lanthanum scandium telluride LaScTe, (100)-oriented film, approximately 9 Å thick, indexed in the ordered unit cell, with Ta on the outermost Sc sites / DFT (r2SCAN) / D(E) averaged from about 0.2 eV below to about 0.2 eV above EF 0.858 states/eV per atom
hafnium niobium carbide HfNb₂C₃ (C2/m), (100) face, 14.4 Å thick film / DFT-PBE (remark: doubtful) / D(E) averaged from about 0.2 eV below to about 0.2 eV above EF 0.333 states/eV per atom
B20 MnSi (P2₁3), (001) face, 9.0 Å thick film / DFT-PBEsol / D(E) averaged from about 0.2 eV below to about 0.2 eV above EF 0.575 states/eV per atom / spin polarization near the Fermi level -36.29 % / largest on-site spin moment 2.770 Bohr magnetons
WSTe (Pm), 2D sheet, 2 layers thick / r²SCAN+rVV10 / D(E) averaged from about 0.2 eV below to about 0.2 eV above EF 0.229 states/eV per atom
B20 NiSi, (001) face, 8.9 Å thick film / DFT (LDA) / D(E) averaged from about 0.2 eV below to about 0.2 eV above EF 0.333 states/eV per atom
TaNi2 (I4/mmm) / DFT-PBE / D(E) averaged from about 0.2 eV below to about 0.2 eV above EF 0.454 states/eV per atom / mean Fermi speed 4.054 10⁵ m/s
Au-Cu compound Au₂Cu (P3̄m1), (0001) face, 20.1 Å thick film / DFT (LDA) / D(E) averaged from about 0.2 eV below to about 0.2 eV above EF 0.283 states/eV per atom
HfTiCSi (Pmn2₁), (100) face, 4.6 Å thick film / DFT-PBE / D(E) averaged from about 0.2 eV below to about 0.2 eV above EF 0.602 states/eV per atom
Ta2WSi6 (C222) / PW91 / D(E) averaged from about 0.2 eV below to about 0.2 eV above EF 0.283 states/eV per atom
Ag-In compound Ag₃In (P6̄m2), (112̄0) face, 7.7 Å thick film / DFT-PBE (remark: doubtful) / D(E) averaged from about 0.2 eV below to about 0.2 eV above EF 0.304 states/eV per atom
TaWN2 (P3m1), (11-20) surface, 4.6 Å film / DFT-PBEsol / D(E) averaged from about 0.2 eV below to about 0.2 eV above EF 0.363 states/eV per atom
palladium nickel silicide PdNiSi₂ (P2₁/m), (001) face, 11.7 Å thick film / rev-vdW-DF2 (remark: doubtful: the k-mesh, or the interpolation on it, may be too coarse) / D(E) averaged from about 0.2 eV below to about 0.2 eV above EF 0.410 states/eV per atom
Al-Cu compound AlCu (R3̄m), (101̄0) face, 6.4 Å thick film / DFT-PBEsol / D(E) averaged from about 0.2 eV below to about 0.2 eV above EF 0.321 states/eV per atom
niobium oxide NbO₂ (C2/m), (100) face, 18.4 Å thick film / DFT (r2SCAN) / D(E) averaged from about 0.2 eV below to about 0.2 eV above EF 0.312 states/eV per atom
Ti₂HfCN₂ (Imm2), (010) face, 6.5 Å thick film / RPBE / D(E) averaged from about 0.2 eV below to about 0.2 eV above EF 0.350 states/eV per atom
Ca-Au compound Ca₃Au (Pnma), (100) face, 7.8 Å thick film / DFT (r2SCAN) / D(E) averaged from about 0.2 eV below to about 0.2 eV above EF 0.687 states/eV per atom
CrB-type ZrNi, (110) face, 6.3 Å thick film / PW91 / D(E) averaged from about 0.2 eV below to about 0.2 eV above EF 0.938 states/eV per atom
ZrMoP (P-62m) / DFT-PBEsol (remark: doubtful) / D(E) averaged from about 0.2 eV below to about 0.2 eV above EF 0.394 states/eV per atom
hafnium tungsten nitride HfWN₂ (P6̄m2) / DFT-PBE / D(E) averaged from about 0.2 eV below to about 0.2 eV above EF 0.157 states/eV per atom / mean Fermi speed 2.627 10⁵ m/s / VRH shear modulus G 192.3 GPa / VRH Young's modulus 473.7 GPa / elastic constant C11 560.5 GPa / elastic constant C12 175.6 GPa
aluminum tantalum telluride AlTaTe₄ (P2/m) / PBE+D3(BJ) (remark: doubtful: the k-mesh, or the interpolation on it, may be too coarse) / D(E) averaged from about 0.2 eV below to about 0.2 eV above EF 0.324 states/eV per atom
L11 AgSbTe₂ / DFT (r2SCAN) / D(E) averaged from about 0.2 eV below to about 0.2 eV above EF 0.192 states/eV per atom / mean Fermi speed 5.943 10⁵ m/s
Si₂C (C222₁), (010) face, 3.7 Å thick film / DFT-PBE / D(E) averaged from about 0.2 eV below to about 0.2 eV above EF 0.420 states/eV per atom
CdI2-type FeBr2 (P-3m1), sheet, 2 layers / DFT (LDA) / D(E) averaged from about 0.2 eV below to about 0.2 eV above EF 1.264 states/eV per atom / spin polarization near the Fermi level -100 % / largest on-site spin moment 3.328 Bohr magnetons
ScNbSi4 (Amm2), (010) surface, 7.3 Å film / DFT (LDA) / D(E) averaged from about 0.2 eV below to about 0.2 eV above EF 0.658 states/eV per atom
Au-Cu-Sn compound AuCuSn₈ (C222), (010) face, 11.6 Å thick film / DFT-PBEsol / D(E) averaged from about 0.2 eV below to about 0.2 eV above EF 0.493 states/eV per atom
nickel silicide NiSi₂ (Fm3̄m), (111) face, 6.3 Å thick film / LDA (VWN) / D(E) averaged from about 0.2 eV below to about 0.2 eV above EF 0.459 states/eV per atom
TiVP₂Te₆ (C2) / r²SCAN+rVV10 / D(E) averaged from about 0.2 eV below to about 0.2 eV above EF 0.310 states/eV per atom / spin polarization near the Fermi level -2.63 % / largest on-site spin moment 2.194 Bohr magnetons
niobium telluride Nb₅Te₄ (I4/m), (001) face, 7.3 Å thick film / DFT-PBEsol / D(E) averaged from about 0.2 eV below to about 0.2 eV above EF 0.619 states/eV per atom
BeGeAs2 (R3m) / RPBE / D(E) averaged from about 0.2 eV below to about 0.2 eV above EF 0.050 states/eV per atom
C54 TiGe2 (Fddd), (100) surface, 7.6 Å film / PW91 / D(E) averaged from about 0.2 eV below to about 0.2 eV above EF 0.792 states/eV per atom
orthorhombic PtSi (Pnma), (010) face, 3.6 Å thick film / RPBE (remark: doubtful) / D(E) averaged from about 0.2 eV below to about 0.2 eV above EF 0.600 states/eV per atom
molybdenum nitride Mo₂N (P6₃/mmc), (101̄0) face, 7.5 Å thick film / DFT-PBE / D(E) averaged from about 0.2 eV below to about 0.2 eV above EF 0.683 states/eV per atom